Simulation summary

r2SCAN+rVV10 run on Ba-La-Rh-Pd compound BaLaRhPd [Pmmn] finished: ρ = 7.59 g cm⁻³, E_coh per atom = 4.80 eV/atom, D(EF) = 0.235 per eV per atom
r2SCAN+U+rVV10 run on Mn13Si2I24 [P-3] (remark: the magnetic order is undecided) finished: maximum magnetic moment on an individual atom = 4.62 Bohr magnetons, μ_0M_s = 0.53 T, magnetic energy difference ΔE = E_other − EFM (lowest-energy other order) = 0.0 meV per magnetic atom
HSE06 run on magnesium beryllium telluride Mg3Be4Te7 [P21] finished: calculated minimum direct band gap = 3.34 eV
RPBE run on Ni-Cu compound NiCu3 [Pm-3m], (111) facet finished: RPBE ΔE_ads(*H) = -0.32 eV
r2SCAN+rVV10 run on copper tantalum nickel telluride Cu2TaNiTe4 [Fmm2], (113) facet finished: γ_surf = 0.5 J/m^2
r²SCAN run on RbCu2PaS4 [Ama2] finished: ρ = 4.39 g cm⁻³, decomposition energy (negative if stable) = 286 meV/atom, E_coh per atom = 4.37 eV/atom
r2SCAN+rVV10 run on magnesium beryllium telluride MgBe4Te5 [Cmc21] finished: B0 = 55 GPa
r²SCAN run on RbYTi2O6 [P4/mmm], (001) surface finished: valence band maximum below the vacuum level = 4.4 eV